DFT results

Compound & Symmetry & System & Method & HSE06+SOC band gap of the bands used [eV] \\
\hline
RbSn3Sb3 & Pnma & temperature: 900, bands: hse06, carriers: electrons, doping: 19 & r2SCAN's bands fitted to HSE06's (with spin-orbit coupling) & 0.82 \\
Mg3Sb2 & I-42d, No. 122 & temperature: 900, bands: hse06, carriers: holes, doping: 19 & r2SCAN's bands fitted to HSE06's (with spin-orbit coupling) & 1.52 \\